DFT results

Ir7RhNi2 in P3m1, trigonal, -1.5% strain applied along the [0001] axis by GGA-PBEsol → volume 13 Å³ per atom
MgAg2ZrSe4 in I-4 by GGA-PBEsol → volume 27 Å³ per atom
Co3AgAl4 in P4/mmm, tetragonal by HSE → volume 12 Å³ per atom
V6NiGa in Pm-3, cubic by GGA-PBEsol → volume 13 Å³ per atom
Mg2HfTiIr2Zn2 in P-4m2 by SevenNet-0 (machine-learned potential) → volume 16 Å³ per atom
BaBiSe2F in P4/nmm, tetragonal by r²SCAN → volume 27 Å³ per atom
La5InSe4 in I4/m, tetragonal, +1% strain applied along the [110] axis by PET-OMat-S (machine-learned potential) → volume 30 Å³ per atom
HfAu4 in I4/m, tetragonal by GGA-PBEsol → volume 17 Å³ per atom